{"formula": "hydroxylated monoclinic HfO2 (001) slab, 7.6 bridging OH per nm², 3.8 OH per nm² replaced by Cl", "case": "surface area of 1.05 nm² per cell", "xc": "r²SCAN+rVV10", "remark": "from a provisional projection", "arithmetic mean of the Cl-Hf ICOHP over added Cl atoms bonded to 1 Hf [eV]": -4.52, "ICOBI-derived mean bond order of Cl–Hf bonds formed by added Cl having 1 Hf in the first coordination shell": 0.71}